SiO2(101) surface in the α-cristobalite phase with a silanol number of 4.9 OH/nm² (single silanols), etch step (*O)3SiF + H2O(g) → (*O)2SiF(OH) + *OH (H2O breaking the Si-O back bond; biaxially strained by +4%), computational cell spanning 1.76 nm² in the surface plane
functional: HSE06-D3(BJ)//r2SCAN+rVV10 with a CCSD(T) cluster correction
remark: not checked against measurements; the reference surface relaxed to a lower form
adsorption energy before reaction (negative if bound): -0.68 eV
reaction energy (from the separated reactants to the product): 0.18 eV

H-terminated Si(100)-(2×1) with one H per dimer atom, reaction Si-H* + Al(NMe2)3 → Si-Al(NMe2)2* + HNMe2 (ligand exchange on a hydrogen-ended surface), calculated in a cell of 1.18 square nanometers
functional: r2SCAN+rVV10
remark: not checked against measurements
adsorption energy before reaction (negative if bound): -0.65 eV
reaction energy (from the separated reactants to the separated products): 0.02 eV
reaction energy (from the separated reactants to the adsorbed products, before desorption): -1.42 eV
desorption energy of the gaseous product: 1.44 eV